DFT results

HSE06 predicts that Al2TaC3 (space group P-3m1) (+2% biaxial strain in the (10-10) plane, other dimensions held) has a density of states within about 0.2 eV of the Fermi level of 0.211 states/eV per atom, an energy relative to the unstrained cell of 13.49 meV/atom and a mean in-plane stress, positive in tension of 10.20 GPa.
r2SCAN predicts that CaSn2Se3 (space group P-3m1) (remark: without LO-TO splitting) has a highest zone-center phonon frequency of 210 cm-1.